Computed values

HSE predicts that cubic spinel zinc indate has a calculated widest gap near the Fermi level of 2.943 eV and a calculated gap between filled and empty levels of 2.943 eV.

GGA-PBEsol gives a (11-20)-oriented surface of trigonal InAl2As3 in P3m1 (6.2 Å film) a surface energy of 0.7 J/m2.

RPBE predicts that neutral Li in an interstitial position in rhombohedral copper aluminum telluride (CuAlTe2) in R3m (28-atom cell) has a density of states within about 0.4 eV of the Fermi level of 0.155 states/eV per atom.

DFT-LDA predicts that a (11-20)-oriented surface of trigonal In2AlP2As in P3m1 (6.2 Å film) has a calculated band gap of 0.6 eV.

AM05 predicts that a Ga atom occupying an Al lattice site in B3 aluminum arsenide (1 in 27) has a calculated widest gap near the Fermi level of 1.531 eV and a calculated gap between filled and empty levels of 1.531 eV. Experimentally, undoped AlAs (zinc blende, F-43m) has a band gap of 2.2 eV (300 K).

GGA-PBEsol gives cubic CoAl3 in Pm-3m a formation energy of -0.2 eV/atom. As measured, CoAl3 (phase not stated) has a formation enthalpy of -36.4 kcal/mol (298 K).

PBE0 gives the (001) surface of Ga2Al2SiO8 in C2/m (7.5 Å film) an electron affinity of 4.1 eV.

LAK predicts that cubic Nb12Al2GaSn in Fm-3 (remark: doubtful: it includes the strain energy of another functional's geometry) has a formation energy of -0.2 eV/atom.

WC predicts that MoWO6 in P4mm (remark: doubtful: it includes the strain energy of another functional's geometry) has a formation energy of -2.1 eV/atom.

r2SCAN+D3(BJ) gives an ultrathin sheet of hexagonal In2SbI in P6_3mc (3 layers) a mean distance to the nearest neighbour of 2.921 Å, a height between the outermost atoms of 23.43 Å and a mean spacing of the layers of 8.944 Å.

DFT-LDA predicts that a (100)-oriented surface of monoclinic RuRh in C2 (5.7 Å film) has a density of states within about 0.2 eV of the Fermi level of 1.325 states/eV per atom.

HSE06@PBE gives rhombohedral bismuth iodide in R-3 a calculated band gap of 3.0 eV. Experiment gives it a band gap of 1.7 eV.

r²SCAN predicts that In4AlSb5 in Cm has a lattice constant a of 7.922 Å, a lattice constant b of 4.595 Å, a lattice constant c of 18.86 Å, a density of 5.349 g/cm³, a mean distance to the nearest neighbour of 2.782 Å and a mean distance from In to its 4 nearest neighbours of 2.823 Å.

PET-OMAD-S+D3(BJ) (machine-learned potential) gives monoclinic W2Mo2S7Se in Pm a bulk modulus of 80 GPa.

DFT-LDA gives a (111)-oriented film of LiZn (about 14 Å thick, with Cd for the outermost Zn) a work function of 4.2 eV.

PBE+D3(BJ) gives an ultrathin sheet of Janus SnSSe (1 layer) (remark: doubtful) an ionization potential of 6.3 eV.

SevenNet-0 (machine-learned potential) predicts that HfZrGe2O8 in C222 has a volume of 13 Å³/atom.

PET-MAD-S 1.6 (machine-learned potential) predicts that Mg4Si3GeN8 in P1 has a volume of 11 Å³/atom.

GGA-PBEsol predicts that trigonal Hg2SSe in P3m1 has a bulk modulus of 55 GPa.

DFT-LDA predicts that a (11-20)-oriented surface of rhombohedral cobalt aluminide (CoAl) in R-3m (6.8 Å film) has a work function of 4.3 eV.

r²SCAN predicts that tetragonal CdHgTe2 in P-4m2 has a lattice constant a of 4.650 Å and a lattice constant c of 6.550 Å.

PET-OMat-S+D3(BJ) (machine-learned potential) gives Mo2S3Te in Cm a formation energy of -0.8 eV/atom.

GGA-PBE predicts that monoclinic Sc3Ga2N5 in C2/m has a mean electronic relative permittivity of 9.711.

GGA-PBEsol predicts that the (11-20) surface of PdNiAgIn2 in P3m1 (4.4 Å film) has a surface energy of 1.1 J/m2.